Simulation summary

At the HSE06@PBE level, K2PbSnO3 (C2) ((001)-plane biaxial strain: -1%) (remark: doubtful: the step to a band edge, which was taken from another method's bands, may not hold here) shows a theoretical smallest direct gap of 1.889 eV. According to HSE06@PBE, InGa2AlS6 (Cm) has a theoretical smallest direct gap of 1.922 eV. According to r2SCAN, ordered AlP0.5As0.5 (Cm) has a theoretical smallest direct gap of 2.102 eV. According to HSE06, monoclinic sodium hydroxide (+2% equibiaxial strain in (001), other strain components zero) has a theoretical smallest direct gap of 4.727 eV. According to GW (G0W0@PBE), cubic perovskite barium titanate (+1% axial strain in the [111] direction) has a theoretical smallest direct gap of 3.026 eV. Experimentally, unstrained BaTiO3 (Pm-3m) has a band gap of 3.41 eV (thermal gap from high-temperature equilibrium conductivity (above 600 C), conductivity minimum vs PO2). According to HSE06@PBE, AlB3N2As2 (Pmm2) (at 2 gigapascals) has a theoretical smallest direct gap of 1.655 eV. At the HSE06 level, Ca2H2ClBr (P4mm) shows a theoretical smallest direct gap of 5.228 eV. According to PBEsol+U, titanium orthosilicate (TiSiO4) (F-43m) has a theoretical smallest direct gap of 4.482 eV.